Computed values

formula & case & method & quadrupole coupling eQVzz/h of ⁶⁹Ga [MHz] & net spin on the atom (in its Voronoi cell) [electrons] \\
\hline
wurtzite gallium(III) nitride & Ge–vacancy defect pair (Ge$_\text{Ga}$–V$_\text{N}$), charge +1, spin 1/2, about C3v symmetry, nucleus: Ga with 4 N at 1.94 to 1.97 Å, 3.18 Å from the atom with the most spin, mean of 6 alike & DD-PBE0 on HSE06 geometries & 8.23 & 0.001 \\